1. orthorhombic CuTcO<sub>4</sub> (Pbcn, orthorhombic), (010) slab: r²SCAN+U+rVV10 surface energy γ 0.31 J/m2
2. orthorhombic Tb<sub>5</sub>NiBi<sub>2</sub> (Pnma, orthorhombic), (101) slab: r2SCAN surface energy γ 0.95 J/m2
3. Hf2N (P-3m1), (01-13) surface: r2SCAN surface energy γ 2.38 J/m2
4. monoclinic LiRh<sub>2</sub>O<sub>4</sub> (P2<sub>1</sub>/c, monoclinic), (013) slab: r2SCAN (remark: perhaps lowered by a distortion) surface energy γ 1.34 J/m2
5. Ac3Cu4Si4 (Immm), (001) surface: r2SCAN surface energy γ 0.42 J/m2
6. trigonal Tc<sub>3</sub>CO (P-3m1, trigonal), (0001) slab: r2SCAN surface energy γ 0.04 J/m2
7. monoclinic K<sub>3</sub>Ni<sub>2</sub>TaO<sub>6</sub> (C2/m, monoclinic), (131) slab: r²SCAN+U surface energy γ 0.55 J/m2
8. orthorhombic ordered GeTe<sub>0.25</sub>Se<sub>0.75</sub> (Pmn2<sub>1</sub>, orthorhombic), (100) slab: r²SCAN+rVV10 surface energy γ 0.30 J/m2
9. GaS (C2/m), (20-1) surface: r²SCAN+rVV10 surface energy γ 0.13 J/m2
10. Fe3Al (P4/mmm), (102) surface: r2SCAN surface energy γ 2.25 J/m2
11. cubic FeCo<sub>3</sub>Al<sub>4</sub> (Im-3m, cubic), (321) slab, no spin: r2SCAN surface energy γ 3.02 J/m2
12. triclinic MgZnBeTe<sub>3</sub> (P1, triclinic), (100) slab: r2SCAN surface energy γ 0.40 J/m2
13. monoclinic Rh<sub>5</sub>IrSe<sub>8</sub> (P2, monoclinic), (100) slab: r2SCAN surface energy γ 0.61 J/m2
14. trigonal NiPt<sub>3</sub>Sn<sub>4</sub> (P-3m1, trigonal), (01-11) slab, no spin: PBEsol surface energy γ 1.34 J/m2
15. Ca7BeMn8Te8O48 (P3), (0001) surface: r²SCAN+U (remark: may be polar) surface energy γ 1.08 J/m2
16. rhombohedral ZnAlSbTe (R3m, rhombohedral), (01-18) slab: r²SCAN+rVV10 surface energy γ 0.61 J/m2
17. UPt3 (P63/mmc), (10-13) surface: PBEsol surface energy γ 1.77 J/m2
18. alpha′-P4Se3 (Pnma), (100) surface: r²SCAN+rVV10 surface energy γ 0.15 J/m2
19. Fe2RuRh3Sn2 (Pn-3m), (111) surface: r2SCAN surface energy γ 1.77 J/m2
20. orthorhombic CsNO<sub>3</sub> (Pnma, orthorhombic), (001) slab: r²SCAN+rVV10 surface energy γ 0.28 J/m2
21. tetragonal Ca<sub>2</sub>ThMoO<sub>4</sub>(AsO<sub>4</sub>)(PO<sub>4</sub>) (I4<sub>1</sub>md, tetragonal), (100) slab: r2SCAN surface energy γ 0.56 J/m2
22. orthorhombic Ti<sub>3</sub>V<sub>5</sub>Co<sub>8</sub>Cu<sub>3</sub>Si<sub>8</sub> (Pmm2, orthorhombic), (110) slab, no spin: r2SCAN (remark: may be polar) surface energy γ 2.59 J/m2
23. trigonal LaCdAsSe (P3m1, trigonal), (01-12) slab: r²SCAN+rVV10 surface energy γ 0.60 J/m2
24. alpha-Zr (P63/mmc), (10-12) surface: r2SCAN surface energy γ 1.84 J/m2 [lab value: Zr (α (hcp), P63/mmc): mean surface energy = 1.9 J/m²]